Computed values

| crystal | system | functional | remark | result |
|---|---|---|---|---|
| rutile TiO2 codoped with 2 Al_Ti and 1 Mo_Ti per 8 f.u. | lowest-energy config. found, stress = 0, s.g. Imm2, ideal-rutile axes a ≤ b | r2SCAN+rVV10 | not checked against measurements | cell length a 4.560 Å; lattice parameter b 4.560 Å; lattice parameter c 2.935 Å; cell volume divided by the number of formula units 30.49 Å^3; max. cell-angle deviation from 90° 1.5 degrees |
| gas-phase dissociative ionization e⁻ + SiF(NMe2) → SiF + NMe2⁺ + 2 e⁻ | - | r2SCAN-D4//ωB97X-D3(BJ) | not checked against measurements; a ground state's spin is unsure; the ion is taken intact, though it has a lower isomer | thermodynamic threshold (T = 0 K) 12.58 eV |